La2Ir3CuGe4 (lanthanum iridium copper germanide) in P-4m2 / r²SCAN / interband imaginary permittivity ε″ at 3 eV: 10 / interband imaginary permittivity ε″ at 5 eV: 9.3
intermetallic Ca3Ni7Ga2 in R-3m / r²SCAN / compression modulus: 104 GPa
Pd3AuBi6Sb2 (palladium gold bismuth antimonide) in R-3 / r²SCAN+rVV10 / principal EFG component Vzz at the Pd site: -1.39 ×10²¹ V/m² / η of the EFG at Pd: 0.43 / unsigned quadrupole coupling constant (QCC) of Pd: 22.1 MHz / max. NQR freq. (Pd): 6.42 MHz / principal EFG component Vzz at the Bi site: -14.6 ×10²¹ V/m² / η of the EFG at Bi: 0.66
intermetallic Ni2AuAl in P4/mmm / r²SCAN / principal EFG component Vzz at the Ni site: -0.73 ×10²¹ V/m² / η of the EFG at Ni: 0.00 / unsigned quadrupole coupling constant (QCC) of Ni: 2.85 MHz / max. NQR freq. (Ni): 1.42 MHz / principal EFG component Vzz at the Al site: 0.59 ×10²¹ V/m² / η of the EFG at Al: 0.00
Mn2SnS4 (manganese tin sulfide) in Fd-3m / r²SCAN / mean atomic volume: 21.1 Å^3/atom
ZrTa2NbB4 in Pmm2 / r²SCAN / G: 198 GPa / Young's modulus (Y): 473 GPa / ν: 0.19 / crystallographic density Dx: 10.4 g/cm^3 / bulk modulus (K): 256 GPa / universal anisotropy index A^U: 0.14
Cm2SeF4 in R-3m / r²SCAN / largest local spin moment inside an integration sphere: 6.46 Bohr magnetons
Ni2TeO6 in P4_2/mnm / r²SCAN+U / mean Bader effective charge QB of Ni: 1.53 e / mean Bader effective charge QB of Te: 3.42 e / mean Bader effective charge QB of O: -1.08 e
Co4AlSe8 (cobalt aluminum selenide) in F-43m / r²SCAN / number of 3d electrons per cobalt atom in filled states: 7.7 / normalized first moment of the occupied Co 3d projected density of states about EF: -1.46 eV / number of 3p electrons per aluminum atom in filled states: 1.7 / number of 4p electrons per selenium atom in filled states: 4.4 / normalized first moment of the occupied Se 4p projected density of states about EF: -3.32 eV
Ag6ThBr12 in R-3 / r²SCAN+rVV10 / principal EFG component Vzz at the Ag site: 3.93 ×10²¹ V/m² / η of the EFG at Ag: 0.41 / principal EFG component Vzz at the Th site: -4.19 ×10²¹ V/m² / η of the EFG at Th: 0.00 / unsigned quadrupole coupling constant (QCC) of Th: 315 MHz / max. NQR freq. (Th): 94.5 MHz
Zr2MoB6 (zirconium molybdenum boride) in P6/mmm / r²SCAN / DOS(EF): 0.29 per eV per atom
AuRuF6 (gold ruthenium fluoride) in R-3 / r²SCAN shifted to the HSE06 gap / calculated absorption threshold measured from the band-gap energy: 0.09 eV / E_onset (direct absorption, α = 10/μm): 1.09 eV / 589 nm absorption coefficient due to k-conserving transitions: 0.95 per μm / ideal solar cell efficiency for a 0.5 μm thick absorber with direct absorption only: 26.1 %
HgAs2Cl6 in C2/c / r²SCAN+rVV10 / principal EFG component Vzz at the As site: -16.8 ×10²¹ V/m² / η of the EFG at As: 0.19 / unsigned quadrupole coupling constant (QCC) of As: 126 MHz / max. NQR freq. (As): 63.4 MHz
TiNiRhGe (titanium nickel rhodium germanide) in I-4m2 / r²SCAN / CIELAB lightness L*: 79 / CIELAB a* (+ red, − green): -1 / CIE 1976 b* coordinate: 3 / C* value in CIELAB color space: 3
Fe2ZrGe in Fm-3m / r²SCAN / DOS(EF): 0.69 per eV per atom
YMnFeGe2 in I-4m2 / r²SCAN / G: 64.8 GPa / Young's modulus (Y): 159 GPa / ν: 0.23 / crystallographic density Dx: 6.66 g/cm^3 / bulk modulus (K): 96.4 GPa / universal anisotropy index A^U: 0.11